DFT results

Within LAK with a full core hole on r²SCAN geometries, an O atom (neighbours Ga at 1.83 Å (which has 4 O), Zn at 2.02 Å (4 O), In at 2.22 Å (5 O), In at 2.41 Å (6 O); 3.08 Å from the defect) at an O vacancy (charge +2; the missing O was bonded to 2 In, 1 Ga and 1 Zn; nearest metals Zn at 2.1 Å, In at 2.5 Å, In at 2.5 Å, Ga at 2.7 Å and In at 3.5 Å) in amorphous In-Ga-Zn oxide (In:Ga:Zn = 3:1:1) (1 eV broadening, energy scale calibrated to ZnO's measured peak) (remark: not checked against measurements; a learned potential made the glass; includes a lasting rearrangement of the glass) is found to have an O K-edge absorption cross section at the 1st of 2 peaks of 1.09 Mb and an oxygen K-edge photoabsorption cross section at peak 2 of 2 of 0.45 Mb.
Within r²SCAN on r²SCAN+rVV10 geometries, intact adsorbed Pt(MeCp)Me3 on bare C54-TiSi2(001) (coverage 0.64 per nm²) (remark: the thin slab distorts; the surface is metastable, as it has a lower form; partly dissociated, with a bond stretched by over 18%; at best metastable, as a reacted form is lower) is found to have a work function with the adsorbate present of 3.64 eV.
W adatom on a free-standing 1T-TiS$_{2}$ monolayer containing a single top-layer S vacancy (initial adsorption site, atom arriving from below) was studied in r²SCAN+rVV10 (remark: this method missed its lab check), where its signed height from the midplane of the layer, positive above equals -1.76 Å.
a (100)-oriented bcc W surface annealed after dosing with 3.7 Cl atoms per nm² at random positions (mean value from 2 model surfaces, 161 Å² per periodic surface cell) was studied in LAK + Boltzmann transport (remark: the same calculation in r2SCAN missed its lab check; the bare face reconstructs in this cell), where its diffuse scattering fraction 1 - p (0 for specular scattering) equals 0.671 and its thickness-normalised excess resistivity Δρ·d for one surface of a thick film equals 15.38 μΩ cm nm.
the loss of one H atom from adsorbed CH$_{3}$N(CH)NH to the Pt(111) surface, leaving CH$_{3}$N(CH)N* and H* was studied in harmonic transition-state theory on rev-vdW-DF2 (remark: this method missed its lab check on barriers), where its log10 of the rate constant of the forward reaction in s⁻¹ at 200 °C equals 5.7, its log10 of the rate constant of the forward reaction in s⁻¹ at 300 °C equals 7.1, its log10 of the rate constant of the forward reaction in s⁻¹ at 400 °C equals 8.0 and its log10 k$_{b}$ (s⁻¹ per site, unit coverages) at 300 °C equals 7.2.
The etch step (*O)3Si(OH) + HCl(g) → (*O)2SiCl(OH) + *OH (HCl breaking the Si-O back bond) on α-cristobalite SiO2(101) with 4.9 single silanols per nm² (1.63 nm² cell) was studied in RPBE//r²SCAN+rVV10 (remark: not checked against measurements), where its adsorption energy of the reactant in the initial state, negative when bound equals -0.13 eV, its ΔE$_{rxn}$ (separated reactants → product) equals 1.42 eV and its ΔE (separated reactants → product, best site) equals 0.43 eV.
Within r²SCAN, Mg at the Σ3 (111)[1-10] symmetric tilt grain boundary in bcc Mo (substituting for Mo, 2.91 solute atoms per nm²) is found to have a shortest Mg-Mo contact of 2.89 Å, a Bader-analysis charge state of the magnesium solute (negative = electrons gained) of 1.55 e and an expansion normal to the boundary relative to the clean boundary of 0.07 Å.
Within rev-vdW-DF2, the reaction cyclo[CH(O)CHCHCHCH]* → CHCHCHCHCHO* on Ni(111) (remark: not checked against measurements) is found to have a reaction energy with each species adsorbed separately of -0.24 eV.
Within HSE06+rVV10 on r²SCAN+rVV10 geometries, free-standing monolayer h-BN with a four-atom hole (one N and its three neighbours) whose 6 rim atoms are O-substituted, plus one adsorbed Co atom (adatom at its adsorption site, supercell with 68 sheet atoms) is found to have a HOMO energy relative to the vacuum level on the atom's side of -3.54 eV and a bottom empty electronic level, measured from the vacuum level on the side where the atom sits of -1.67 eV.
Within LAK with a full core hole on r²SCAN geometries, an O atom (neighbours Ga at 1.84 Å (which has 4 O), Ga at 1.90 Å (5 O), Ga at 1.91 Å (5 O)) in Ga$_{2}$O$_{3}$ with an amorphous structure (melt-quench model no. 1, without defects, 1 eV smearing, energy calibration from the experimental ZnO peak position) (remark: not checked against measurements; a learned potential made the glass) is found to have an O K-edge absorption cross section at the 1st of 4 peaks of 1.15 Mb, an oxygen K-edge photoabsorption cross section at peak 2 of 4 of 1.08 Mb, an O K-edge absorption cross section at the 3rd of 4 peaks of 0.64 Mb and a σ$_{peak}$ (O K-edge, peak 4 of 4) of 0.37 Mb.
O migration by the interstitial mechanism in V [Im-3m] was studied in RPBE + harmonic transition-state theory on rescaled r²SCAN geometries and vibrations (remark: the same calculation in r2SCAN missed its lab check on diffusivities; run without spin, though r2SCAN would give the crystal moments), where its log10 of the diffusion coefficient in m²/s at 100 °C equals -21.8, its log10 of the diffusion coefficient in m²/s at 400 °C equals -15.1, its log10 of the diffusion coefficient in m²/s at 800 °C equals -12.0, its Arrhenius activation energy E$_{a}$ of diffusion at 400 °C equals 1.11 eV and its common logarithm of the diffusion frequency factor D₀ in m²/s at 400 °C equals -6.7.
Within RPBE, B3 Nb2 [Cmcm] (remark: not checked against measurements) is found to have a Fermi surface area (both spin channels included) of 28.0 Å⁻², an average Fermi velocity of 6.60 ×10⁵ m/s and a g(E$_{F}$), electronic density of states per atom at the Fermi level of 0.293 states/(eV atom).
C2H6 adsorbed on Al-terminated Al3Ti(110) was studied in r²SCAN+rVV10//rev-vdW-DF2 (remark: the same calculation in rev-vdW-DF2 missed its lab check), where its ΔE$_{ads}$ (negative for stable adsorption) equals -0.20 eV and its energy of formation from CH$_{4}$(g) and H$_{2}$(g) equals 0.60 eV.
Within RPBE//rev-vdW-DF2, the reaction Si2Cl6* → 2 SiCl3* on Si-terminated NbSi2(10-12) precovered with 3.9 CH3O per nm² (1.53 nm² cell) (remark: the surface itself rearranges; the layer rearranges into a higher form than its reference, and a lower one may exist; an adsorbed state may be short-lived; only an estimate, as no saddle converged; the reactant is unbound in this method, so this means little) is found to have a forward barrier E$_{a}$,fwd, referenced to the adsorbed reactant of 1.74 eV.
the gas-phase formation of W(C$_{2}$H$_{5}$)Cl$_{5}$ and Al(C$_{2}$H$_{5}$)$_{2}$Cl from WCl$_{6}$ and Al(C$_{2}$H$_{5}$)$_{3}$ via ligand exchange was studied in ωB97M-V//ωB97X-D3(BJ) (remark: not checked against measurements), where its enthalpy change of the reaction at 298 K equals -90.2 kJ mol⁻¹, its Gibbs free energy of reaction at 100 °C and 1 bar equals -99.4 kJ mol⁻¹, its Gibbs free energy of reaction at 200 °C and 1 bar equals -102.4 kJ mol⁻¹, its Gibbs free energy of reaction at 300 °C and 1 bar equals -105.4 kJ mol⁻¹ and its Gibbs free energy of reaction at 400 °C and 1 bar equals -108.5 kJ mol⁻¹.
The reaction Hf(C2H5)* + F* + Zn(C2H5)2(g) → Hf(C2H5)2* + ZnF(C2H5)(g) at a top Hf atom (originally bonded to 6 F) on HfF$_{4}$(100) (periodic surface cell, 1.52 nm² in area) was studied in ωB97M-V//r²SCAN+rVV10 (remark: not checked against measurements), where its reaction energy of the ligand's uptake equals 1.51 eV.
The reaction Mo(NtBu)2(NMe2)2 → Mo(NtBu)2(NMe2)* + NMe2* (Mo(NtBu)2(NMe2)2 = bis(tert-butylimido)bis(dimethylamido)molybdenum) at a full inhibitor layer of acetylacetone (enol) (bound by Hacac → C5H7O2* + ½ H2; 3.4 per nm²), less one molecule per cell, on bare TiN(100) (1.78 nm² cell, gas at 10 Pa) was studied in transition-state theory on rev-vdW-DF2//r²SCAN+rVV10 (remark: not checked against measurements; a product has no bond to the surface, and might desorb; an unconfirmed saddle; with estimated vibrations), where its log10 k$_{r}$ (reverse reaction, k$_{r}$ in s⁻¹) at 250 °C equals -4.4.
Au at the Ga position (Au$_\text{Ga}$) in Ga1 In1 O4 Zn1 [R3m] (ordered supercell, charge state 0, 1E+20 defects/cc, isotropic average) was studied in r²SCAN + T-matrix and Boltzmann transport (remark: this method missed its lab check; the real, disordered material conducts heat much less well), where its lattice thermal conductivity at 300 K with defect scattering from the mass difference only equals 20.9 W m-1 K-1 and its lattice thermal conductivity at 300 K with defect scattering from force-constant changes only equals 21.1 W m-1 K-1.
the 180° domain wall on (010) in polar orthorhombic (Pca21) ZrO2 (with the tetragonal pattern kept and the polar layers in register, strained across the polar axis by +1.5% along a and 0% along b) was studied in r²SCAN+rVV10, where its average bond length of Zr in the domain interior equals 2.168 Å, its mean bond distance around Zr atoms at the domain wall equals 2.188 Å and its average Zr bond length at the saddle point of domain-wall motion equals 2.212 Å.
Si$_{3}$H$_{8}$ on Ni-terminated delta-Ni$_{2}$Si(100) (axes b < a < c) was studied in optB88-vdW//rev-vdW-DF2 (remark: the same calculation in rev-vdW-DF2 missed its lab check; an adsorbate has partly split), where its ΔE$_{ads}$ (negative for stable adsorption) equals -3.22 eV and its energy of formation from SiH$_{4}$(g) and H$_{2}$(g) equals -3.02 eV.
Within r²SCAN, an O atom (bonded to 2 Ga and 1 Zn; 3.12 Å from the defect) at an O vacancy (charge 0; the missing O was bonded to 1 In, 1 Ga and 1 Zn; nearest metals Zn at 1.5 Å, Ga at 1.6 Å, In at 2.5 Å, Ga at 3.1 Å and Ga at 3.1 Å) in amorphous In-Ga-Zn oxide (In:Ga:Zn = 1:3:2) (remark: not checked against measurements; a learned potential made the glass; with the core hole its sign may differ) is found to have an initial-state O 1s core-level binding energy shift relative to the O average in the defect-free film of -0.21 eV and a ΔE$_{B}$(O 1s, initial state) with respect to the same site in the defect-free cell of 0.06 eV.
A Cl atom (bonded to Al and 2 Ru of the surface) of adsorbed atomic Cl on bare RuAl (110) substrate (surface coverage 1.00 nm⁻²) was studied in RPBE ΔSCF on r²SCAN+rVV10 geometries (remark: its lab check passed, but had no case like this), where its binding energy of the Cl 2p3/2 photoemission line (zero at the Fermi level, calibrated using one measured line) equals 198.91 eV.
Within r²SCAN with HSE06 band edges, Ru at the Al position (Ru$_\text{Al}$) in CuAu-ordered GaAlAs$_{2}$ (ordered alloy, at the chemical-potential limit that minimizes the defect formation energy, μ_Ru = -0.6 eV and μ_Al = -0.88 eV referenced to the elements) (remark: the defect may not keep this charge in a larger cell; not checked against measurements) is found to have a formation energy in the -3 charge state with the Fermi level at the valence band maximum of 8.22 eV.
Within r²SCAN, an O atom (bonded to 3 In and 1 Ga; 3.30 Å from the defect) at interstitial H (charge -1; as a hydroxyl; nearest metals Zn at 2.5 Å, Ga at 2.5 Å, In at 2.7 Å, In at 2.8 Å and Ga at 3.0 Å) in amorphous oxide with a metal composition of In:Ga:Zn = 3:2:1 (remark: such values missed their lab check; a learned potential made the glass; metals trap two of the electrons, and in HSE06 such forms are almost never as stable as charge +1) is found to have a ¹⁷O quadrupole coupling C_Q (eQV_zz/h) of 2.80 MHz and an asymmetry parameter of the nuclear quadrupole interaction of 0.85.
wurtzite GaN doped with 12.5% Sc on the cation sites (zero stress, single Ga$_{42}$Sc$_{6}$N$_{48}$ SQS, monodomain state) was studied in LDA (remark: not checked against measurements), where its C$_{11}$ equals 330 GPa, its C$_{12}$ equals 141 GPa, its C$_{13}$ equals 116 GPa, its C$_{33}$ equals 334 GPa and its C$_{44}$ equals 86 GPa.
Within GGA-PBEsol, wurtzite AlN with a B cation site fraction of 8.33% and every dopant column along c fully occupied (stress: 0, cell: Al$_{44}$B$_{4}$N$_{48}$, polarization switching: homogeneous, path: via layered hexagonal) (remark: not checked against measurements) is found to have a polarization switching barrier of 285.5 meV per formula unit and a relative energy of the reversed state (initial state = 0, dopants not redistributed) of 0.0 meV per formula unit.
polar orthorhombic Hf$_{0.5}$Zr$_{0.5}$O$_{2}$ (space group 29) with cation-site Gd at 6.25% and compensating O vacancies on 1.56% of the O sublattice (ε = 0% (biaxial), (111) film, Hf$_{15}$Zr$_{15}$Gd$_{2}$O$_{63}$ SQS supercell, uniform P reversal along the tetragonal-mediated path) was studied in HSE06 on r²SCAN+rVV10 geometries (remark: not checked against measurements), where its polarization switching barrier equals 50.1 meV per formula unit.
one H atom on free-standing monolayer 1H-WS2 with one S vacancy in the upper face (where it lands from above) was studied in r²SCAN+rVV10, where its harmonic frequency of the adsorbate's highest mode (frozen substrate) equals 1226 cm^-1, its frozen-sheet ν̃_harm of the 2nd highest guest mode equals 1114 cm^-1 and its 3rd highest harmonic vibrational frequency of the guest (sheet fixed) equals 271 cm^-1.
Fe at the Si position (Fe$_\text{Si}$) in β-Si$_{3}$N$_{4}$ (charge -2, spin 2, about Cs symmetry, nucleus: Si with 4 N at 1.66 to 1.76 Å, 3.14 Å from the atom with the most spin, mean of 2 alike) was studied in HSE06 (remark: the isotropic part lacks core polarization), where its ²⁹Si isotropic hyperfine coupling constant equals -3.63 MHz and its anisotropic ²⁹Si hyperfine constant b (A∥ = a + 2b) equals -0.48 MHz.
one CO molecule on free-standing monolayer h-BN with a six-atom hole (one ring) whose 6 rim atoms each carry one H was studied in transition-state theory on rev-vdW-DF2 on r²SCAN+rVV10 geometries (remark: not checked against measurements; rough, by a factor of ten or more; no tunnelling), where its decadic logarithm of the sheet penetration rate (s⁻¹ per opening, from free gas at 1 bar, 25 °C) equals -17.1 and its decadic logarithm of the sheet penetration rate (s⁻¹ per opening, from free gas at 1 bar, 400 °C) equals -4.7.
the gas-phase reaction GeMe2(NMe2)2 → GeMe2(NMe2) + NMe2 was studied in a collision-limit estimate on CCSD(T)//PBE0-D3(BJ) (remark: not checked against measurements), where its log10(k∞,max/s⁻¹) at 200 °C equals -14.6, its log10(k∞,max/s⁻¹) at 300 °C equals -8.5 and its log10(k∞,max/s⁻¹) at 400 °C equals -4.3.
Within PBE0-D3(BJ)//ωB97X-D3(BJ), the gas-phase dissociative ionization e⁻ + Ga(OMe) → Ga + OCH3⁺ (rearranged) + 2 e⁻ (remark: not checked against measurements) is found to have a thermochemical threshold at 0 K of 11.26 eV.